{"compound": "MgCu4Si2", "space_group": "R-3m", "method": "r2SCAN meta-GGA", "colour CIELAB (L*)": 77, "colour CIELAB (a*)": -4, "colour CIELAB (b*)": -2, "colour CIELAB (C*)": 4}
{"compound": "Ba4SbTe2", "space_group": "I41/amd", "system": "121Sb Mössbauer spectrum", "method": "r²SCAN+rVV10", "isomer shift against InSb (Sb) [mm/s]": 1.06, "quadrupole coupling (Sb) [mm/s]": -1.52, "field gradient Vzz (Sb) [×10²¹ V/m²]": 3.46, "field gradient's asymmetry (Sb)": 0.00}
{"compound": "Ni5Cu", "space_group": "P4/mmm", "method": "r2SCAN meta-GGA", "nearest neighbours (Ni–Ni) [Å]": 2.44, "nearest neighbours (Cu–Cu) [Å]": 2.47}
{"compound": "Mg2SBr2", "space_group": "P-3m1", "method": "r²SCAN+rVV10", "energy above hull [meV/atom]": 8, "cohesive energy [eV/atom]": 3.63, "density [g/cm³]": 3.52}
{"compound": "K2IrBr4Cl2", "space_group": "C2/m", "method": "r²SCAN+rVV10", "nearest neighbours (Ir–Cl) [Å]": 2.32, "nearest neighbours (Ir–Br) [Å]": 2.47, "nearest neighbours (K–Cl) [Å]": 3.23}
{"compound": "CaAlGeF", "space_group": "P4/nmm", "method": "r2SCAN meta-GGA", "electrons per atom (filled shells, Al 3p)": 2.0, "band centre from the valence band top (filled shells, Al 3p) [eV]": -5.22, "electrons per atom (filled shells, Ge 4s)": 1.4, "band centre from the valence band top (filled shells, Ge 4s) [eV]": -8.14, "electrons per atom (filled shells, Ge 4p)": 3.5, "band centre from the valence band top (filled shells, Ge 4p) [eV]": -2.68}
{"compound": "PbBi2S4", "space_group": "Pnma", "method": "r²SCAN shifted to the HSE06 gap+SOC", "refractive index at 589 nm (along a)": 4.46, "refractive index at 589 nm (along b)": 4.79, "refractive index at 589 nm (along c)": 4.85}
{"compound": "Sc2MgAl", "space_group": "P4/mmm", "method": "r2SCAN meta-GGA", "energy of formation [eV/atom]": -0.28}
{"compound": "Na2CdSiO4", "space_group": "I-4", "method": "r²SCAN+SOC", "r2SCAN gap with the coupling [eV]": 2.98}
{"compound": "TiNi2Pd", "space_group": "P4/mmm", "method": "r2SCAN meta-GGA", "mean Bader charge (Ti) [e]": 1.51, "mean Bader charge (Ni) [e]": -0.35, "mean Bader charge (Pd) [e]": -0.80}
{"compound": "Pd8SiAs2", "space_group": "C2/m", "method": "r2SCAN meta-GGA", "interband ε2 (0.5 eV)": 46, "interband ε2 (0.75 eV)": 33, "interband ε2 (1 eV)": 34, "interband ε2 (1.25 eV)": 29, "interband ε2 (1.5 eV)": 24, "interband ε2 (2 eV)": 19}
{"compound": "MoC3OS2Cl7", "space_group": "Pc", "method": "r²SCAN+U+rVV10 shifted to the HSE06 gap", "calculated onset above band gap [eV]": 0.12, "onset of direct absorption at 10 per μm [eV]": 3.22, "direct absorption at 589 nm [per μm]": 0.00, "efficiency of an ideal solar cell 0.5 μm thick by direct absorption [%]": 8.7}
{"compound": "ScAu2Sn", "space_group": "Cmcm", "method": "r2SCAN meta-GGA", "interband ε2 (0.5 eV)": 43, "interband ε2 (0.75 eV)": 31, "interband ε2 (1 eV)": 36, "interband ε2 (1.25 eV)": 34, "interband ε2 (1.5 eV)": 37, "interband ε2 (2 eV)": 27}
{"compound": "SnGeTe2", "space_group": "Pm", "system": "119Sn Mössbauer spectrum", "method": "r²SCAN+rVV10", "isomer shift against CaSnO3 or SnO2 (Sn) [mm/s]": 3.41, "quadrupole splitting (Sn) [mm/s]": 0.08, "field gradient Vzz (Sn) [×10²¹ V/m²]": -0.92, "field gradient's asymmetry (Sn)": 0.60}
{"compound": "Rb2SbB3O8", "space_group": "P21/c", "method": "r2SCAN meta-GGA", "bulk over shear modulus": 1.75, "longitudinal sound speed [km/s]": 5.15, "transverse sound speed [km/s]": 2.94, "mean sound speed [km/s]": 3.26, "Debye temperature [K]": 409, "minimum lattice thermal conductivity [W/(m K)]": 1.1}
{"compound": "Cs3U3SnS8", "space_group": "R-3m", "method": "r²SCAN+rVV10", "mean Bader basin volume (Cs) [Å³]": 37.6, "mean Bader basin volume (U) [Å³]": 20.6, "mean Bader basin volume (Sn) [Å³]": 22.6, "mean Bader basin volume (S) [Å³]": 32.2}